DFT results

According to B2GP-PLYP-D3(BJ)//ωB97X-D3(BJ), the removal of OH from gaseous SiF(OH)$_3$ to leave SiF(OH)$_2$ (remark: not checked against measurements) has a BDE(0 K) of 5.83 eV.

At the CCSD(T)//ωB97X-D3(BJ) level, the gas-phase dissociation OEt → HCHO + CH3 (parent molecule: ethoxyl radical) (remark: not checked against measurements; a structure keeps a stray imaginary mode) shows a BDE(0 K) of 0.46 eV.

At the ωB97M-V//ωB97X-D3(BJ) level, the reaction Nb(O)H(g) → NbH(g) + O(g) (remark: not checked against measurements) shows a BDE(0 K) of 7.49 eV.

According to ωB97M-V//ωB97X-D3(BJ), the gas-phase dissociation SiMeI2 → SiMeI + I (remark: not checked against measurements) has a BDE(0 K) of 1.75 eV.

According to PBE0-D3(BJ)//ωB97X-D3(BJ), the gas-phase dissociation Si(vinyl)2 → Si(vinyl) + C2H3 (remark: not checked against measurements) has a BDE(0 K) of 3.50 eV.

According to ωB97M-V//ωB97X-D3(BJ), the Mo(PH₃) + CO dissociation channel of the isolated Mo(CO)(PH₃) molecule (remark: not checked against measurements; a ground state's spin is unsure; a species has a lower, rearranged form; the neutral has a lower form) has a BDE(0 K) of 1.18 eV.

At the r2SCAN-D4//ωB97X-D3(BJ) level, the gas-phase dissociation nPrCHO → CH3CH2CHCHO + H (parent molecule: butanal) (remark: not checked against measurements) shows a BDE(0 K) of 3.55 eV.

According to ωB97M-V//ωB97X-D3(BJ), the gas-phase dissociation ZnMe(NMe2) → ZnMe + NMe2 (remark: not checked against measurements) has a BDE(0 K) of 2.95 eV.

At the B2GP-PLYP-D3(BJ)//ωB97X-D3(BJ) level, the reaction HCNH(g) → HCN(g) + H(g) (parent molecule: iminomethyl radical) (remark: not checked against measurements) shows a BDE(0 K) of 0.70 eV.

At the CCSD(T)//ωB97X-D3(BJ) level, the removal of NCO from gaseous Zn(NCO)$_2$ to leave Zn(NCO) (remark: not checked against measurements) shows a BDE(0 K) of 4.59 eV.

According to ωB97M-V//ωB97X-D3(BJ), the reaction CHBr(g) → CH(g) + Br(g) (remark: not checked against measurements; a ground state's spin is unsure) has a BDE(0 K) of 3.31 eV.

According to PBE0-D3(BJ)//ωB97X-D3(BJ), the gas-phase dissociation SiH(NHtBu)2 → SiH(NHtBu) + NHtBu (remark: not checked against measurements) has a BDE(0 K) of 2.53 eV.

At the PBE0-D3(BJ)//ωB97X-D3(BJ) level, the gas-phase dissociation thd → (CH3)3CC(O)CHCO + tBu (parent molecule: the neutral radical of the 2,2,6,6-tetramethyl-3,5-heptanedionato ligand) (remark: not checked against measurements) shows a BDE(0 K) of 0.83 eV.

According to CCSD(T)//ωB97X-D3(BJ), the Mo(CO)₄ + H channel of gas-phase MoH(CO)₄ dissociation (remark: not checked against measurements) has a BDE(0 K) of 1.68 eV.

According to ωB97M-V//ωB97X-D3(BJ), the gas-phase dissociation Me2NNH2 → (CH3)2NNH + H (parent molecule: 1,1-dimethylhydrazine) (remark: not checked against measurements) has a BDE(0 K) of 3.36 eV.

At the r2SCAN-D4//ωB97X-D3(BJ) level, the gas-phase dissociation GeH2MeCl → GeHMeCl + H (remark: not checked against measurements) shows a BDE(0 K) of 3.39 eV.

According to B2GP-PLYP-D3(BJ)//ωB97X-D3(BJ), the gas-phase dissociation Ru(allyl)2(CO)2 → Ru(allyl)(CO)2 + allyl (remark: not checked against measurements) has a BDE(0 K) of 2.69 eV.

According to r2SCAN-D4//ωB97X-D3(BJ), the gas-phase dissociation RuCpEt(CO)2 → RuCp(CO)2 + C2H5 (remark: not checked against measurements) has a BDE(0 K) of 2.04 eV.

According to B2GP-PLYP-D3(BJ)//ωB97X-D3(BJ), the reaction V(O)H$_3$(g) → VH$_3$(g) + O(g) (remark: not checked against measurements) has a BDE(0 K) of 6.83 eV.

At the B2GP-PLYP-D3(BJ)//ωB97X-D3(BJ) level, the gas-phase dissociation CoCl2Br → CoClBr + Cl (remark: not checked against measurements) shows a BDE(0 K) of 1.72 eV.

According to B2GP-PLYP-D3(BJ)//ωB97X-D3(BJ), the gas-phase dissociation Mo(NtBu)H2 → MoH2 + NtBu (remark: not checked against measurements) has a BDE(0 K) of 4.80 eV.

According to PBE0-D3(BJ)//ωB97X-D3(BJ), the gas-phase dissociation Ta(vinyl)Cl4 → Ta(vinyl)Cl3 + Cl (remark: not checked against measurements) has a BDE(0 K) of 3.73 eV.

According to CCSD(T)//ωB97X-D3(BJ), the gas-phase dissociation SiClBrI2 → SiClI2 + Br (remark: not checked against measurements) has a BDE(0 K) of 3.65 eV.

According to B2GP-PLYP-D3(BJ)//ωB97X-D3(BJ), Ga(SH) → Ga + SH (gas phase) (remark: not checked against measurements) has a BDE(0 K) of 3.56 eV.

At the B2GP-PLYP-D3(BJ)//ωB97X-D3(BJ) level, the gas-phase dissociation SnMe2Cl2 → SnMe2Cl + Cl (remark: not checked against measurements) shows a BDE(0 K) of 4.01 eV.

At the PBE0-D3(BJ)//ωB97X-D3(BJ) level, the reaction OCH$_2$CF$_3$(g) → CF$_3$CH$_2$(g) + O(g) (parent molecule: 2,2,2-trifluoroethoxyl radical) (remark: not checked against measurements) shows a BDE(0 K) of 3.91 eV.

At the r2SCAN-D4//ωB97X-D3(BJ) level, the gas-phase dissociation CuCp(N2) → CuCp + N2 (remark: not checked against measurements) shows a BDE(0 K) of 1.61 eV.

According to r2SCAN-D4//ωB97X-D3(BJ), the gas-phase dissociation MgEtCl → MgEt + Cl (remark: not checked against measurements) has a BDE(0 K) of 4.80 eV.

At the B2GP-PLYP-D3(BJ)//ωB97X-D3(BJ) level, the reaction CFClBrI(g) → CFClBr(g) + I(g) (remark: not checked against measurements) shows a BDE(0 K) of 1.83 eV.

According to CCSD(T)//ωB97X-D3(BJ), the gas-phase dissociation SiCl2(OMe) → SiCl(OMe) + Cl (remark: not checked against measurements) has a BDE(0 K) of 2.63 eV.

At the ωB97M-V//ωB97X-D3(BJ) level, Pt(CO) → Pt + CO (gas phase) (remark: not checked against measurements; includes a large, rough spin-orbit shift; a ground state's spin is unsure) shows a BDE(0 K) of 2.53 eV.

According to ωB97M-V//ωB97X-D3(BJ), the gas-phase dissociation TiH3Cl → TiH2Cl + H (remark: not checked against measurements) has a BDE(0 K) of 2.20 eV.